Calculated properties

Co$_3$NiPt$_4$ in #139, (100) face, 9.4 Å thick
functional: DFT-PBEsol
surface energy: 2.5 J/m²

Ge$_3$Ti$_4$V in #140, (101) face, 6.6 Å thick
functional: PET-OMAD-S (machine-learned potential)
surface energy: 2.0 J/m²

NbPd$_3$Zn$_2$ in #123, (110) face, 8.0 Å thick
functional: DFT-PBEsol
surface energy: 2.0 J/m²

AsNiZn in #129, (001) face, 22.1 Å thick
functional: SevenNet-l3i5 (machine-learned potential)
surface energy: 0.5 J/m²

RaTe in Fm-3m, (001) surface, 10.7 Å film
functional: DFT-PBEsol
surface energy: 0.3 J/m²

(11-20) Li2KAsBr6 surface in R-3, rhombohedral, 13.4 Å thick
functional: DFT (r2SCAN)
remark: doubtful: it includes the strain energy of another functional's geometry
surface energy: 0.2 J/m²

CoNi$_3$Pt$_2$ in #8, (010) face, 7.9 Å thick
functional: MACE-MPA-0 (machine-learned potential)
surface energy: 2.1 J/m²

Rh$_3$Sn$_4$ in #166, (10$\bar{1}$1) face, 10.5 Å thick
functional: hybrid DFT (HSE06)
remark: doubtful: it includes the strain energy of another functional's geometry
surface energy: 1.0 J/m²

AgAuZr$_6$ in #139, (100) face, 6.7 Å thick
functional: DFT-PBEsol
surface energy: 1.8 J/m²

Sc2Mn2Ga2C in C2/m, (010) surface, 4.9 Å film
functional: MACE-MPA-0 (machine-learned potential)
surface energy: 1.7 J/m²

Br$_4$F$_2$NbRb$_2$ in #12, (110) face, 11.9 Å thick
functional: DFT (r2SCAN)
surface energy: 0.1 J/m²

Al$_3$MgRu$_2$ in #123, (101) face, 11.7 Å thick
functional: rev-vdW-DF2
remark: doubtful: it includes the strain energy of another functional's geometry
surface energy: 2.2 J/m²

Y3Ag2Si4 in C2/m, (010) surface, 4.2 Å film
functional: PET-OMat-S (machine-learned potential)
surface energy: 1.1 J/m²

Pt$_2$Se$_2$Y$_7$ in #44, (010) face, 15.1 Å thick
functional: r2SCAN+SOC
remark: doubtful: it includes the strain energy of another functional's geometry
surface energy: 1.5 J/m²

CaP$_4$ in #14, (010) face, 7.7 Å thick
functional: PET-OMAD-S+D3(BJ) (machine-learned potential)
surface energy: 1.1 J/m²

AuCa$_6$Sb$_2$ in #189, (10$\bar{1}$0) face, 7.1 Å thick
functional: DFT (r2SCAN)
surface energy: 0.6 J/m²